Calculated properties

compound, space group, case, functional, remark, substitution energy E_sub [eV]
aluminium diboride (AlB2), P6/mmm, "Cd on the Al site, on 1 of 8 sublattice sites", DFT-r2SCAN, -, 2.56
ordered In0.5GaAl0.5O3, R3, "Ge on the Al site, on 1 of 4 sublattice sites", PET-OMat-S (machine-learned potential), -, 4.26
NbSi5C6, P3m1, "B substituting for C (site 4 of 6), 1 in 24", MACE-MPA-0 (machine-learned potential), -, 1.74
δ-titanium dihydride, Fm-3m, "W on the Ti site, on 1 of 16 sublattice sites", DFT-r2SCAN, -, 2.27
ordered Al0.25Ga0.75P, P-42m, "Ge on the P site, biaxial ε∥ = +2.4% on (001), doping level 1/16", DFT-PBEsol, -, 1.68
Al3Hf8Ge, P422, "In on the Al site (site 2 of 3), on 1 of 6 sublattice sites", LAK, doubtful: it includes the strain energy of another functional's geometry, 1.22
Bi3Ba4, I-43d, "Pb on the Bi site, on 1 of 12 sublattice sites", DFT-PBEsol, -, 1.10
ordered MgSe0.75S0.25, Pm-3m, "Cl on the S site, on 1 of 4 sublattice sites", MACE-MPA-0 (machine-learned potential), -, -0.05